Computed values

| Formula | Symmetry | System | Functional | Remark | Formation energy [eV] |
|---|---|---|---|---|---|
| WMoSe$_2$Te$_2$ | P3m1 | neutral Te on the Se site (next to 3 Mo), 24-atom supercell, referenced to the pure elements | DFT-LDA | doubtful: it includes the strain energy of another functional's geometry | 0.63 |